Simulation summary

Calculations on an O vacancy in the near-interface region of SiO2 on polar-face GaN (GaN(0001)/a-SiO2, Ga face, interface 1, 3.6 Å into a-SiO2, site coordinated by 2 Si) with HSE06 (remark: one site in one model; shallow levels aren't counted; a nearby site is lower; a lower state of another sort isn't counted) yield a stable charge with the Fermi level at the VBM of GaN of 2 e and a stable charge with the Fermi level at the CBM of GaN of 0.00 e.

Calculations on interstitial H near the interface of Al2O3 on GaN(0001) (5.1 Å into the GaN from interface 2, the N face, (000-1), of GaN against Al2O3, bonded to 1 N at charge +1, bonded to 3 Ga at charge -1) with HSE06 (remark: one site in one model; shallow levels aren't counted) yield a stable charge with the Fermi level at the VBM of GaN of 1 e and a stable charge with the Fermi level at the CBM of GaN of -1 e.

With HISS, we obtain for an N vacancy in the near-interface region of Si3N4 on polar-face GaN (3.3 Å deep in GaN from interface 2, the N-polar (000-1) face of GaN in contact with Si3N4, 4-fold Ga coordinated) (remark: one site in one model; shallow levels aren't counted) a stable charge with the Fermi level at the VBM of GaN of 3 e and a stable charge with the Fermi level at the CBM of GaN of -1 e.